formula & case & theory & remark & lower estimate of log10 of the relative uptake rate, W(110) vs. SiO$_2$, at T = 250 °C & upper limit of the log10 uptake-rate ratio W(110)/SiO$_2$ at 250 °C \\
\hline
bare W(110) as against amorphous SiO$_2$ with 4.1 × 10¹⁴ OH/cm² & initial uptake of HfCl4 after the inhibitor benzotriazole (100 Pa; a layer with a one-molecule gap in each cell wherever it stays), precursor at 10 Pa & transition-state theory on optB88-vdW//r2SCAN+rVV10 (no better than guessing on published processes) & r2SCAN+rVV10 missed its lab check on sticking probabilities; first steps on ideal surfaces, not a film's selectivity; one patch of a glass that a learned potential made; the limits are for a further step that takes 1 s or no time; the slab has a lower form; this approach missed its lab check on selectivity; uptake on SiO2 may be too low; uptake on W(110) may be too high & 0.0 & 2.2 \\